Calculated properties

| Crystal | Space group | Functional | Remark | Total magnetic moment per atom [μB per atom] |
|---|---|---|---|---|
| triclinic Be₂Cu₂O₅ | #1 | DFT (r2SCAN) | - | 0.00 |
| W7Ge | P4/mmm | DFT (r2SCAN) | - | 0.00 |
| hexagonal cuprous thiocyanate | #186 | DFT (r2SCAN) | - | 0.00 |
| orthorhombic B₄BeC₂N₂ | #62 | DFT (r2SCAN) | - | 0.00 |
| monoclinic Fe₃GeSn₆ | #12 | DFT (r2SCAN) | - | 0.22 |
| tetragonal O₂Sc₂Sr | #123 | DFT (r2SCAN) | - | 0.00 |
| monoclinic BaGe₂O₄ | #14 | DFT (r2SCAN) | - | 0.00 |
| rhombohedral AsSbSn₃ | #160 | r2SCAN+rVV10 | - | 0.00 |
| Ti3WN6 | P-1 | DFT (r2SCAN) | - | 0.00 |
| cubic FeRhRuSn | #216 | DFT (r2SCAN) | - | 1.17 |
| orthorhombic Co₂FeGa₂Ge | #65 | revTPSS | the magnetic order is undecided | 0.49 |
| triclinic Cu₂O₃Zr | #1 | DFT (r2SCAN) | - | 0.00 |